- AlGaPSb [No. 156], +3.38% shear strain between [0001] and [11-20]: PET-MAD-S 1.6 (machine-learned potential) lowest optical-branch frequency at the BZ center (negative for an imaginary mode) 62.53 cm⁻¹
- Ir4In3Sn3 intermetallic [No. 10]: PBEsol lowest optical-branch frequency at the BZ center (negative for an imaginary mode) 64.42 cm⁻¹
- rhombohedral As, +1% uniaxial strain along [1-100]: vdW-DF3-opt2 lowest optical-branch frequency at the BZ center (negative for an imaginary mode) 166.8 cm⁻¹
- Li5AgCu intermetallic [No. 44]: r²SCAN lowest optical-branch frequency at the BZ center (negative for an imaginary mode) 28.79 cm⁻¹
- Cu3NS4 [No. 121]: PET-OMat-S (machine-learned potential) lowest optical-branch frequency at the BZ center (negative for an imaginary mode) 43.07 cm⁻¹
- Ir7Ni2 intermetallic [No. 162]: MACE-MPA-0 (machine-learned potential) lowest optical-branch frequency at the BZ center (negative for an imaginary mode) 86.96 cm⁻¹
- C31H16Br2N9 [No. 2], at 1.5 GPa: r2SCAN+D3(BJ) lowest optical-branch frequency at the BZ center (negative for an imaginary mode) 19.00 cm⁻¹
- Fe4Ni2GaSn intermetallic [No. 115]: SevenNet-l3i5 (machine-learned potential) (remark: doubtful: it relaxed to a cell whose proportions differ from the given one's by over 8%) lowest optical-branch frequency at the BZ center (negative for an imaginary mode) 90.71 cm⁻¹
- vanadium titanium tantalum boride VTiTaB3 [No. 44]: PET-OMat-S (machine-learned potential) lowest optical-branch frequency at the BZ center (negative for an imaginary mode) 195.9 cm⁻¹
- molybdenum titanium vanadium oxide Mo2TiVO8 [No. 65]: PET-OMat-S (machine-learned potential) (remark: not the ground state; doubtful: it relaxed to a cell whose proportions differ from the given one's by over 8%) lowest optical-branch frequency at the BZ center (negative for an imaginary mode) 84.83 cm⁻¹
- Cr2TaHfC4 [P2/m]: PBEsol (remark: not the ground state) lowest optical-branch frequency at the BZ center (negative for an imaginary mode) -38.65 cm⁻¹
- TiNi3 intermetallic [No. 59]: HSE06 lowest optical-branch frequency at the BZ center (negative for an imaginary mode) 133.6 cm⁻¹
- Nb4Al3Mo2 [P-3m1]: MACE-MPA-0 (machine-learned potential) lowest optical-branch frequency at the BZ center (negative for an imaginary mode) 93.44 cm⁻¹
- C16H20Te2 [No. 2]: r2SCAN+D3(BJ) lowest optical-branch frequency at the BZ center (negative for an imaginary mode) 32.18 cm⁻¹
- RuPd3Ge2Si2 [P4mm]: PET-OMat-S (machine-learned potential) lowest optical-branch frequency at the BZ center (negative for an imaginary mode) 75.33 cm⁻¹
- barium iridium zinc sulfide Ba2IrZnS6 [No. 225]: PBEsol lowest optical-branch frequency at the BZ center (negative for an imaginary mode) -62.85 cm⁻¹
- ordered Hf0.75Zr0.25O2 [No. 121], -2% biaxial strain in the (001) plane: r²SCAN lowest optical-branch frequency at the BZ center (negative for an imaginary mode) 64.88 cm⁻¹, mean clamped-ion dielectric constant 4.807, isotropically averaged refractive index n(λ → ∞) 2.192, signed birefringence (nε − nω) -0.074
- hafnium tantalum vanadium nitride HfTaVN3 [No. 156]: PET-OMAD-S (machine-learned potential) lowest optical-branch frequency at the BZ center (negative for an imaginary mode) 105.5 cm⁻¹
- Sn7Te [Fm-3m]: MACE-MPA-0 (machine-learned potential) lowest optical-branch frequency at the BZ center (negative for an imaginary mode) -32.89 cm⁻¹
- Ba4TiSn2RuO12 [R-3m]: MACE-MPA-0+D3(BJ) (machine-learned potential) lowest optical-branch frequency at the BZ center (negative for an imaginary mode) -35.58 cm⁻¹
- Pd2CuSn intermetallic [No. 123]: SevenNet-l3i5 (machine-learned potential) lowest optical-branch frequency at the BZ center (negative for an imaginary mode) 72.43 cm⁻¹
- Mn13Fe3 intermetallic [No. 38]: MEAM (force field) lowest optical-branch frequency at the BZ center (negative for an imaginary mode) 81.10 cm⁻¹
- platinum aluminum germanide PtAl4Ge [No. 123]: HSE06 lowest optical-branch frequency at the BZ center (negative for an imaginary mode) 106.9 cm⁻¹
- calcium yttrium selenide CaYSe2 [No. 123]: SevenNet-l3i5 (machine-learned potential) lowest optical-branch frequency at the BZ center (negative for an imaginary mode) 65.59 cm⁻¹